DFT results

Compound & Case & Method & Remark & Quadrupole coupling C_Q of ⁶⁷Zn [MHz] \\
\hline
amorphous GaZnO_x (Ga/Zn = 1/2) & Zn atom (bonded to 5 O; 3.80 Å from the defect) at interstitial H (charge -1; as H on metal; nearest metals Zn at 1.6 Å, Zn at 2.0 Å, Zn at 2.4 Å, Ga at 2.5 Å and Ga at 2.9 Å) & HSE06 on r²SCAN geometries & such values missed their lab check; a learned potential made the glass; usually not the lowest form at this charge; includes a lasting rearrangement of the glass & -9.2 \\
amorphous InZnO_x (In/Zn = 1/2) & Zn atom (bonded to 4 O; 2.13 Å from the defect) at an O vacancy (charge +2; the missing O was bonded to 5 Zn; nearest metals Zn at 2.0 Å, Zn at 2.1 Å, Zn at 2.1 Å, Zn at 2.5 Å and Zn at 2.5 Å) & LAK on r²SCAN geometries & such values missed their lab check; a learned potential made the glass; includes a lasting rearrangement of the glass & 29.5 \\
In-Ga-Zn oxide (amorphous, 1:1:2 metal atomic ratio) & Zn atom (bonded to 4 O at 1.90 to 2.07 Å), defect-free, quenched sample 7 & r²SCAN with semicore states & such values missed their lab check; a learned potential made the glass & 32.7 \\
amorphous In-Zn oxide (In:Zn = 1:3) & Zn atom (bonded to 3 O; to 4 O without the defect; 2.61 Å from the defect) at an O vacancy holding one H (charge +1; as H on metal; the missing O was bonded to 3 In and 1 Zn; nearest metals In at 2.0 Å, In at 2.3 Å, Zn at 2.6 Å, In at 2.7 Å and In at 3.6 Å) & HSE06 on r²SCAN geometries & such values missed their lab check; a learned potential made the glass & 38.5 \\
amorphous GaZnO_x (Ga/Zn = 1/5) & Zn atom (bonded to 4 O at 1.94 to 2.00 Å) (the highest in coupling of 3 such), defect-free, quenched sample 7 & LAK on r²SCAN geometries & such values missed their lab check; a learned potential made the glass & 10.3 \\
amorphous GaZnO_x (Ga/Zn = 1/1) & Zn atom (bonded to 4 O; 2.96 Å from the defect) at interstitial H (charge -1; as a hydroxyl; nearest metals Zn at 2.5 Å, Zn at 2.6 Å, Zn at 3.0 Å, Ga at 3.0 Å and Zn at 3.2 Å) & LAK on r²SCAN geometries & such values missed their lab check; a learned potential made the glass; metals trap two of the electrons & 11.8 \\
amorphous GaZnO_x (Ga/Zn = 2/1) & Zn atom (bonded to 3 O; to 4 O without the defect; 3.68 Å from the defect) at interstitial H (charge -1; as a hydroxyl; nearest metals Ga at 2.5 Å, Zn at 2.5 Å, Zn at 2.5 Å, Ga at 3.0 Å and Ga at 3.0 Å) & HSE06 on r²SCAN geometries & such values missed their lab check; a learned potential made the glass; metals trap two of the electrons; includes a lasting rearrangement of the glass & 52.0 \\
In-Ga-Zn oxide (amorphous, 2:1:3 metal atomic ratio) & Zn atom (bonded to 4 O at 1.93 to 2.10 Å), defect-free, quenched sample 3 & LAK on r²SCAN geometries & such values missed their lab check; a learned potential made the glass & 18.7 \\